Calculations on KLi<sub>2</sub>AsS<sub>4</sub> in I-42m, tetragonal with DD-RSH-CAM yield a calculated lowest direct bandgap of 4.010 eV.
With DFT (r2SCAN), we obtain for HfRuTe in F-43m, cubic (remark: doubtful: two programs disagree under PBEsol) a volume per atom of 20.4 Å3/atom.
With rSCAN, we obtain for CrB-type NbB a D(E) averaged from about 0.2 eV below to about 0.2 eV above E<sub>F</sub> of 0.233 states/eV per atom and a mean Fermi velocity ⟨v<sub>F</sub>⟩ of 6.080 10⁵ m/s.
Calculations on MnCo<sub>4</sub>Ga<sub>3</sub> in R-3m, rhombohedral with SevenNet-0 (machine-learned potential) yield a Voigt–Reuss–Hill shear modulus of 57.86 GPa, an E<sub>VRH</sub> of 157.2 GPa, an elastic constant C<sub>11</sub> of 304.9 GPa, an elastic constant C<sub>12</sub> of 150.8 GPa, an elastic constant C<sub>13</sub> of 113.1 GPa and an elastic constant C<sub>33</sub> of 304.3 GPa.
With DFT (r2SCAN), we obtain for Mg<sub>3</sub>BeAs<sub>2</sub>O in P4/mmm, tetragonal a volume per atom of 18.6 Å3/atom.
Calculations on Nb<sub>3</sub>Mo<sub>3</sub>Al<sub>2</sub> in R32, rhombohedral (fixed W<sub>3</sub>Mo<sub>3</sub>Al<sub>2</sub> cell) with SCAN yield a calculated band gap of 0.00 eV.
With DFT (r2SCAN), we obtain for full-Heusler TaFe2Al in Fm-3m an enthalpy of formation of -0.30 eV atom⁻¹.
With DFT (PBEsol), we obtain for ordered Sr<sub>0.5</sub>Ca<sub>0.5</sub>Te in R-3m, rhombohedral an enthalpy of formation of -1.69 eV atom⁻¹.
With MGGAC, we obtain for KHSe in Ama2, orthorhombic a calculated band gap of 3.66 eV.
With MACE-MPA-0 (machine-learned potential), we obtain for CdZn4STe4 in I-4 a volume per atom of 28.9 Å3/atom.
Calculations on Cs<sub>2</sub>PbCl<sub>2</sub>At<sub>2</sub> in I4/mmm, tetragonal (6 GPa) with BEEF-vdW yield a volume per atom of 37.6 Å3/atom.
Calculations on AgAu in Pmma, orthorhombic with PET-OMAD-S (machine-learned potential) yield a Voigt–Reuss–Hill shear modulus of 35.08 GPa, an E<sub>VRH</sub> of 96.86 GPa, a VRH Poisson's ratio of 0.381, a longitudinal wave velocity of the polycrystalline aggregate of 3.475 km s⁻¹, a transverse acoustic velocity v<sub>T</sub> in polycrystalline form of 1.526 km s⁻¹ and a Debye temperature (elastic) of 200.3 K.
Calculations on SrPbN<sub>2</sub> in I-42d, tetragonal with GLLB-SC yield an electron effective mass of 0.30 mₑ.
Calculations on CaEu<sub>2</sub>La<sub>3</sub>Zn<sub>3</sub>In<sub>3</sub> in Imm2, orthorhombic with DFT (r2SCAN) yield a volume per atom of 28.6 Å3/atom.
With DFT-LDA, we obtain for ZrAuGa in F-43m, cubic a calculated lowest direct bandgap of 0.626 eV.
With DFT (r2SCAN), we obtain for ordered Zr<sub>0.5</sub>Hf<sub>0.5</sub>Ru in P4/mmm, tetragonal (fixed ZrTaRu<sub>2</sub> cell) a phonon contribution to the basal-plane electrical resistivity at 300 K of 5.851 uOhm cm, a phonon-limited electrical resistivity ρ<sub>c</sub> at 300 K of 7.683 uOhm cm, an electron-phonon mass enhancement parameter λ of 0.146 and an electron MFP at 300 K of 36.81 nm.